Simulation summary

PET-OMat-S (machine-learned potential) gives monoclinic FeZr2Si2 (space group No. 12) (-1.5% [001] uniaxial strain) a volume per atom of 16.0 A^3/atom. hybrid DFT (HSE06) gives tetragonal Na2H4InO4Br (space group No. 129) (constrained to the Na2H4InO4Cl lattice) (remark: doubtful: two programs disagree under PBEsol) a direction-averaged hole mass m_h (harmonic mean) of 1.534 mₑ. r2SCAN-L gives hexagonal hafnium disilicide (HfSi2) (space group No. 180) (constrained to the TiSi2 lattice) a computed energy band gap of 0.00 eV. In the lab, unstrained HfSi2 (Cmcm) shows a band gap of 0 eV (metallic, no gap). DFT (r2SCAN) predicts that tetragonal ordered BiSb2O4Br0.5Cl0.5 (space group No. 139) (constrained to the In2Sb4O8BrCl lattice) has an elastic Debye temperature θ_D of 345.0 K.